First-principles data

crystal  system  method  remark  result
amorphous indium gallium zinc oxide with an atomic ratio of In:Ga:Zn = 2:3:1  O atom (bonded to 1 In and 2 Ga at 1.88 to 2.15 Å), defect-free, quenched sample 8  HSE06 on r2SCAN geometries  such values missed their lab check; a learned potential made the glass  quadrupole coupling C_Q of ¹⁷O 5.67 MHz
non-crystalline InGaZnO₄  O atom (bonded to 1 In, 1 Ga and 1 Zn; 2.87 Å from the defect) at an O vacancy holding one H (charge -1; as H on metal; the missing O was bonded to 1 In, 1 Ga and 1 Zn; nearest metals Ga at 1.7 Å, Zn at 1.7 Å, In at 2.4 Å, Ga at 2.6 Å and In at 2.9 Å)  DFT (r2SCAN)  such values missed their lab check; a learned potential made the glass; it may ionize in a larger cell; metals trap two of the electrons, and in HSE06 such forms are almost never as stable as charge +1  quadrupole coupling C_Q of ¹⁷O 4.59 MHz; field-gradient asymmetry η 0.14